Task: estimate the GW (G0W0@PBE) result for trigonal CH (P-3m1) (shear strain of +3% between the [11-20] and [1-100] directions).
Answer: calculated band gap 5.59 eV

Task: estimate the DFT-PBEsol result for an ultrathin sheet of SnPbBi₄Te₈ (remark: doubtful).
Answer: ionization energy 5.20 eV